DFT results

Task: estimate the r2SCAN result for a free-standing 1.26 nm thick (100) film of Cu3Al in Pmmn (with the a axis shorter than b, 6 atomic layers).
Answer: DOS at E$_{F}$ 0.353 states/(eV atom)

Q: What does PBEsol on rescaled r2SCAN geometries give for a freestanding 1.34-nm-thick (100)-oriented thin film of TaC in Fm-3m, No. 225 (6 atomic layers)?
A: The DOS at E$_{F}$ is 0.266 states/(eV atom).

Task: estimate the r2SCAN on PBEsol geometries result for random substitution of calcium by silicon in CaSi in Cmcm, No. 63 (6.2 per 100 lattice sites, or 12% of the Ca sites) (remark: many defects may have changed form on relaxing).
Answer: DOS at E$_{F}$ 0.30 states/(eV atom)

Task: estimate the RPBE on rescaled r2SCAN geometries result for a suspended 0.47 nm diameter [100]-oriented nanowire of HfSi$_{2}$ in Cmcm, No. 63 (4 atoms per repeat, as HfSi3).
Answer: DOS at E$_{F}$ 0.483 states/(eV atom)

Task: estimate the RPBE on rescaled r2SCAN geometries result for a suspended 0.44 nm diameter [10-10]-oriented nanowire of Pt$_{2}$Al$_{3}$ in P-3m1, No. 164 (7 atoms per repeat, as Al4Pt3) (remark: partly reconstructed from the ideal cut).
Answer: smearing-broadened DOS(E$_{F}$) for an in-gap Fermi level 0.0255 states/(eV atom)

Task: estimate the PBEsol on rescaled r2SCAN geometries result for a free-standing 1.08 nm thick (0001) film of Os in P63/mmc (5 atomic layers, with 7.7 Cl atoms/nm² adsorbed in an ordered layer on the top face).
Answer: N(E$_{F}$) per atom of the conductor 1.03 states/(eV atom)

Task: estimate the PBEsol on rescaled r2SCAN geometries result for a suspended 1.67 nm diameter [110]-oriented nanowire of Rh in Fm-3m, No. 225 (43 atoms per repeat) (remark: functionals differ widely on its moments).
Answer: DOS at E$_{F}$ 1.62 states/(eV atom)

Q: What does r2SCAN on PBEsol geometries give for random substitution of iridium by fluorine in Ir in Fm-3m, No. 225 (5.8 per 100 lattice sites) (remark: many defects may have changed form on relaxing)?
A: The DOS at E$_{F}$ is 0.87 states/(eV atom).

Q: What does RPBE on rescaled r2SCAN geometries give for a suspended 0.98 nm diameter [0001]-oriented nanowire of Al$_{3}$Ir in P6$_{3}$/mmc, No. 194 (38 atoms per repeat, as Al28Ir10) (remark: partly reconstructed from the ideal cut; run without spin, though it may be magnetic)?
A: The DOS at E$_{F}$ is 0.574 states/(eV atom).

Q: What does r2SCAN give for a freestanding 1.07-nm-thick (100)-oriented thin film of Cu in Fm-3m, No. 225 (6 atomic layers, with 7.8 Cl atoms/nm² adsorbed in an ordered layer on the top face)?
A: The N(E$_{F}$) per atom of the conductor is 0.227 states/(eV atom).

Q: What does PBEsol on rescaled r2SCAN geometries give for a suspended 1.58 nm diameter [110]-oriented nanowire of NbP in I4$_{1}$md, No. 109 (58 atoms per repeat, as Nb29P29) (remark: partly reconstructed from the ideal cut; functionals differ widely on its moments)?
A: The DOS at E$_{F}$ is 0.572 states/(eV atom).

Q: What does r2SCAN on PBEsol geometries give for random substitution of molybdenum by hafnium in Mo in Im-3m, No. 229 (3.0 per 100 lattice sites)?
A: The DOS at E$_{F}$ is 0.48 states/(eV atom).

Task: estimate the r2SCAN on PBEsol geometries result for amorphous solid Ru$_{50}$Ta$_{50}$ (melt-quenched) (remark: a learned potential made the glass).
Answer: density of states at the Fermi energy N(E$_{F}$) 0.70 states/(eV atom)

Task: estimate the r2SCAN on PBEsol geometries result for random substitution of ruthenium by argon in Ru in P6$_{3}$/mmc, No. 194 (3.1 per 100 lattice sites).
Answer: DOS at E$_{F}$ 0.80 states/(eV atom)

Q: What does PBEsol give for randomly placed In atoms on Al sites in Al in Fm-3m (25.0 per 100 lattice sites) (remark: a cell changed shape, which a film might not allow)?
A: The DOS at E$_{F}$ is 0.45 states/(eV atom).

Task: estimate the LDA on PBEsol geometries result for random substitution of nickel by niobium in NiSi in Pnma, No. 62 (6.2 per 100 lattice sites, or 12% of the Ni sites) (remark: a cell changed shape, which a film might not allow; not fully relaxed).
Answer: DOS at E$_{F}$ 0.36 states/(eV atom)

Task: estimate the r2SCAN result for a freestanding 1.19-nm-thick (111)-oriented thin film of Ag in Fm-3m, No. 225 (5 atomic layers, with 6.9 Cl atoms/nm² adsorbed in an ordered layer on the top face).
Answer: N(E$_{F}$) per atom of the conductor 0.382 states/(eV atom)

Q: What does PBEsol give for randomly placed Co atoms on Si sites in Co2Si in Pnma (6.2 per 100 lattice sites, or 19% of the Si sites, begun with parallel moments) (remark: any ferromagnetism of this host is weak, and may not be real)?
A: The DOS at E$_{F}$ is 0.86 states/(eV atom).

Task: estimate the RPBE on rescaled r2SCAN geometries result for a freestanding 1.41-nm-thick (100)-oriented thin film of Mo$_{3}$Si in Pm-3n, No. 223 (11 atomic layers, both faces Mo/Si-terminated).
Answer: DOS at E$_{F}$ 0.710 states/(eV atom)

Q: What does PBEsol on rescaled r2SCAN geometries give for a freestanding 0.29-nm-thick (110)-oriented thin film of Ta$_{2}$Si in I4/mcm, No. 140 (3 atomic layers, both faces Ta-terminated and cut 0.75 Å above the next Si layer) (remark: the relaxation wasn't fully converged; functionals differ widely on its moments)?
A: The DOS at E$_{F}$ is 1.22 states/(eV atom).

Q: What does PBEsol on rescaled r2SCAN geometries give for a freestanding 1.24-nm-thick (10-10)-oriented thin film of Ta$_{2}$N in P-3m1, No. 164 (14 atomic layers, both faces Ta-terminated and cut 0.89 Å above the next Ta layer) (remark: functionals differ widely on its moments)?
A: The DOS at E$_{F}$ is 0.790 states/(eV atom).

Q: What does LDA on PBEsol geometries give for random substitution of tantalum by silver in Ta in Im-3m, No. 229 (12.0 per 100 lattice sites)?
A: The DOS at E$_{F}$ is 0.98 states/(eV atom).

Q: What does r2SCAN give for a freestanding 1.87-nm-thick (110)-oriented thin film of OsSi in Pm-3m, No. 221 (9 atomic layers)?
A: The DOS at E$_{F}$ is 0.283 states/(eV atom).

Q: What does PBEsol on rescaled r2SCAN geometries give for a freestanding 3.02-nm-thick (0001)-oriented thin film of MoP in P-6m2, No. 187 (19 atomic layers, both faces Mo-terminated, with 5.5 H atoms/nm² adsorbed in an ordered layer on the top face)?
A: The N(E$_{F}$) per atom of the conductor is 0.536 states/(eV atom).